Calculated properties

HSE predicts that S(C)-Ti(Si) in 4H-silicon carbide (P6_3mc, No. 186) (4H polytype, charge +1, spin 1/2, on the quasi-cubic site of C and the quasi-cubic site of Si, about Cs symmetry, nucleus: C with 3 Si at 1.83 to 1.84 Å and 1 Ti at 2.04 Å, 2.04 Å from the atom with the most spin, mean of 2 alike) (remark: not fully relaxed) has a smallest-magnitude principal component of the carbon-13 HFC tensor of -3.40 MHz, a ¹³C hyperfine tensor eigenvalue with the second-largest absolute value of -9.43 MHz, a largest-magnitude principal value of the ¹³C hyperfine tensor of -11.7 MHz and a core-polarization correction to the ¹³C Fermi-contact hyperfine coupling of -0.99 MHz.
HSE gives Be on C's site next to Sn on C's site in C (Fd-3m) (charge -1, spin 1/2, about C3v symmetry, nucleus: C with 4 C at 1.54 Å, 3.95 Å from the atom with the most spin) a smallest-magnitude principal component of the carbon-13 HFC tensor of 11.9 MHz, a ¹³C hyperfine tensor eigenvalue with the second-largest absolute value of 11.9 MHz, a largest-magnitude principal value of the ¹³C hyperfine tensor of 12.5 MHz and a core-polarization correction to the ¹³C Fermi-contact hyperfine coupling of 0.25 MHz.